Calculated properties

tetragonal BaMgSi3 (No. 119) / OFR2 / electronic density of states near the Fermi level (within about 0.2 eV) 0.309 states/eV per atom
monoclinic Pb2Sn2HgTe5 (No. 8) / DFT-r2SCAN (remark: without LO-TO splitting) / highest phonon wavenumber at q = 0 (without LO–TO splitting) 170 cm⁻¹
NaAsCO (R-3) / DFT-r2SCAN / ΔH_f -0.16 eV per atom
tetragonal GaAl4As2Sb3 (No. 119) / DFT-r2SCAN / transverse sound velocity v_t of the polycrystalline aggregate 2.910 km s⁻¹ / Debye temperature Θ_D from the average sound velocity 321.8 K
Ti6N2O (P-31m) / BLYP (remark: doubtful: it includes the strain energy of another functional's geometry) / ΔH_f -1.53 eV per atom
Na2PtS2 (Immm) / r2SCAN+SOC / ΔH_f -1.02 eV per atom
rock-salt PbSe (Fm-3m), +5.4% shear strain between [001] and [110] / MN12-SX / calculated energy gap 0.75 eV [measured: unstrained PbSe (Fm-3m): band gap = 0.28 eV (direct)]
EuLa2O4I (P4/mmm) / DFT-HSE06 / ΔH_f -3.12 eV per atom
triclinic RbCdSbBr3Cl3 (No. 1), [100] axis strained uniaxially by -0.8% / DFT-r2SCAN / distance from Sb to its farthest first-shell neighbor 2.841 Å / average Poisson strain 0.361 %
tetragonal MgHgSe2 (No. 115) / r2SCAN+SOC / V/N 27.7 Å^3/atom
CuAgHgGeSe3Te (P1) / DFT (LDA) / V/N 25.5 Å^3/atom
rhombohedral SrPdH6 (No. 166), [0001] axis strained uniaxially by -1.5% / MACE-MPA-0 (machine-learned potential) / V/N 10.3 Å^3/atom
monoclinic Sr6CuN (No. 12) / DFT-r2SCAN / ΔH_f -0.20 eV per atom
InMnSn (P4/nmm) / TM (remark: doubtful: it includes the strain energy of another functional's geometry) / ΔH_f 0.00 eV per atom
BaAg2SiSe4 (I-42m) / AM05 / ΔH_f -0.76 eV per atom
Sn2SiGe3 (P3m1) / DFT-HSE06 (remark: without LO-TO splitting) / highest phonon wavenumber at q = 0 (without LO–TO splitting) 360 cm⁻¹
half-Heusler HfPtGe (No. 216), [001] axis strained uniaxially by +1.2% / DFT-HSE06 / calculated energy gap 1.46 eV
monoclinic CsAgSn2O3 (No. 5) / DFT-PBEsol / bulk modulus K 18 GPa
tetragonal SnSi7 (No. 115), biaxial ε_∥ = +1%, (001) plane / DFT-PBEsol / V/N 21.8 Å^3/atom
tetragonal BaB2C2 (No. 140) / PBEsol+D3(BJ) / V/N 12.7 Å^3/atom
rhombohedral InGa4P2As3 (No. 160) / DFT-HSE06 / V/N 23.0 Å^3/atom
tetragonal MgPb2S2Se (No. 139) / DFT-PBEsol / V/N 24.1 Å^3/atom
trigonal Ga3NPAs (No. 156), external pressure of 10 GPa / DFT-PBEsol / dilatation ΔV/V -8.676 %
tetragonal Al4Sn2TeS (No. 82) / OFR2 / V/N 27.1 Å^3/atom
rhombohedral Rb3LuCl6 (No. 148) / SevenNet-0 (machine-learned potential) / ΔH_f -2.22 eV per atom
cubic Al4N3P (No. 215), biaxial ε_∥ = +2.25%, (001) plane / DFT-PBEsol / wavenumber of the lowest-lying optical phonon at the Brillouin zone centre (negative if imaginary) 228.7 cm⁻¹ / lattice thermal conductivity at room temperature, averaged over x, y and z 53.13 W/(m K) / lattice contribution to the thermal conductivity normal to the c axis at room temperature 54.17 W/(m K) / lattice thermal conductivity κ_L along c at room temperature 51.05 W/(m K) / Tr(κ_L)/3 at room temperature with zero isotopic mass variance 53.14 W/(m K)
rhombohedral ZrSHCl (No. 160), [1-100] axis strained uniaxially by -2.4% / rVV10 / wavenumber of the lowest-lying optical phonon at the Brillouin zone centre (negative if imaginary) 174.0 cm⁻¹
tetragonal SrZnSi3 (No. 107) / DFT-PBEsol / phonon contribution to the basal-plane electrical resistivity at room temperature 11.15 uOhm cm / c-axis ρ_e-ph at room temperature 84.72 uOhm cm / electron-phonon interaction constant lambda 0.572 / average distance an electron travels between collisions at room temperature 8.535 nm
YAlO3 (Pnma), +2.4% uniaxial strain along [100], other dimensions held / DFT-r2SCAN (remark: without LO-TO splitting) / highest phonon wavenumber at q = 0 (without LO–TO splitting) 709 cm⁻¹
tetragonal CsAgCdTe2 (No. 119) / HSEsol / calculated energy gap 1.68 eV
ZrV2N (P4/nmm) / DFT-PBEsol / V/N 12.7 Å^3/atom
orthorhombic Al3Ga2As5 (No. 44) / TM / calculated energy gap 1.41 eV